* Hf3Cr2N5 in I4/mmm: r2SCAN+rVV10 atomic volume 11 Å³/atom
* LaFe2AlO6 in Imm2: CHGNet 0.3.0 (machine-learned potential) bulk modulus K 156 GPa
* Be2Ge2PAs3 in C2: r2SCAN-L (remark: doubtful: it includes the strain energy of another functional's geometry) formation energy per atom -0.2 eV/atom
* Nb3Al2 in P4/mbm, (100) slab, 7.0 Å thick: DFT-r2SCAN E_surf 2.6 J m-2
* ZrGe3 in Cmcm, (001) surface, 11.5 Å film: DFT-PBEsol E_surf 1.1 J m-2
* tetragonal strontium molybdate, Y substituting for Mo, 25% Y-doped: DFT (LDA) total spin magnetic moment of the cell 3 Bohr magnetons, maximum site-projected spin moment 0.599 Bohr magnetons
* HfTiSnS6 in Cm, neutral S vacancy (next to 1 Sn and 2 Ti), 27-site supercell: r2SCAN+D3(BJ) mean radial displacement of the defect's first coordination shell (positive outward) 0.225 Å, maximum change in position of a host atom 0.518 Å
* Si7C4Ge3 in R3, N substituting for C (site 2 of 2), 6.25% N-doped: DFT-r2SCAN a-axis lattice constant 9.046 Å, c 8.411 Å, ⟨dNN⟩ (dopant site, 4-fold coordination) 1.976 Å, ΔV_atom/V_atom -0.361 %
* Mg3Ir2RhIn3 in P-62m, (10-10) slab, 19.9 Å thick: DFT-HSE06 density of states within about 0.2 eV of the Fermi energy 0.323 states/eV per atom
* Hf5Ga2N3 in R-3m: r2SCAN+rVV10 density of states within about 0.4 eV of the Fermi energy 0.310 states/eV per atom
* HfCo4Ag in F-43m, neutral Ag-on-Hf antisite, 24-site supercell: DFT-r2SCAN density of states within about 0.4 eV of the Fermi energy 0.845 states/eV per atom, spin polarization near the Fermi level -57.50 %, total spin magnetic moment of the cell 25.26 Bohr magnetons, maximum site-projected spin moment 1.829 Bohr magnetons
* CsRbTl2I4 in P2/m, neutral Cs-on-Rb antisite, 32-atom supercell, referenced to the pure elements: DFT-r2SCAN formation energy E_f -0.1 eV
* Au2CuZn4 in R-3m, neutral Zn vacancy (13-fold site), 28-atom cell, from the pure elements: DFT (LDA) (remark: doubtful: it includes the strain energy of another functional's geometry) formation energy E_f 1.9 eV
* VPt7 in I4/mmm: DFT-PBEsol formation energy per atom -0.3 eV/atom
* Si2CGe in Fmm2, (110) slab, 9.7 Å thick: DFT-PBEsol E_surf 1.2 J m-2
* Ga2AlBAs4 in R3m, neutral B vacancy, 72-atom supercell, referenced to the pure elements: SevenNet-0 (machine-learned potential) formation energy E_f -1.2 eV